Calculated properties

* TlMnNb₆ (Pm3̄, cubic): PET-OMat-S (machine-learned potential) incompressibility 185 GPa
* ScRbSSe (R3m, rhombohedral): HSE06 hybrid DFT incompressibility 47 GPa
* GaCr₄Mo (F4̄3m, cubic): PET-OMat-S (machine-learned potential) incompressibility 223 GPa
* Ba3Al2O6 (I4/mmm): SevenNet-0 (machine-learned potential) incompressibility 99 GPa
* ordered Nb₀.₈Ta₀.₂W (P4/mmm, tetragonal): PET-OMat-S (machine-learned potential) incompressibility 228 GPa
* Cu₃Se₂ (R32, rhombohedral): HSEsol incompressibility 80 GPa
* Sr₂OPo (P4/nmm, tetragonal): DFT (PBEsol) incompressibility 44 GPa
* In₄Co (Im3̄m, cubic): HSE06 hybrid DFT incompressibility 54 GPa
* Sn₂SiSSe₅ (P3m1, trigonal), using the Sn₂GeSSe₅ cell parameters: r2SCAN+rVV10 incompressibility 31 GPa
* VNbCr₂O₈ (Pmmm, orthorhombic): PET-OMat-S (machine-learned potential) incompressibility 198 GPa
* NiRu₄Ge₅ (C2/m, monoclinic): DFT (PBEsol) incompressibility 217 GPa
* Mn₄WV (P3̄m1, trigonal): MACE-MPA-0 (machine-learned potential) incompressibility 218 GPa
* Ir₂Te (P6₃/mmc, hexagonal): r2SCAN meta-GGA incompressibility 199 GPa
* YSb₂O₄Cl (P4/mmm, tetragonal): SevenNet-l3i5 (machine-learned potential) incompressibility 75 GPa
* Cu₂PtSc₃ (P4/mmm, tetragonal): DFT (PBEsol) incompressibility 113 GPa
* AlAgRu₃Mo₃ (Pmm2, orthorhombic): r2SCAN meta-GGA incompressibility 231 GPa
* AlHfN (P4/nmm, tetragonal): PET-OMat-S (machine-learned potential) incompressibility 170 GPa
* GaBiCl₆ (R3̄, rhombohedral): DFT (PBEsol) incompressibility 27 GPa
* InLiCs₂Cl₆ (Fm3̄m, cubic): vdW-DF-cx incompressibility 26 GPa
* Pt₂La₃Ge₂ (Immm, orthorhombic): PET-OMat-S (machine-learned potential) incompressibility 70 GPa
* CaO (calcium oxide): r2SCAN meta-GGA incompressibility 117 GPa; vs experimental value: bulk modulus 113 GPa
* Cu₃Ni₂ (Immm, orthorhombic): r2SCAN meta-GGA incompressibility 183 GPa
* TiSiO4 (Cmmm): HSE06 hybrid DFT incompressibility 274 GPa
* KO2Cl (Cmcm): r2SCAN meta-GGA incompressibility 24 GPa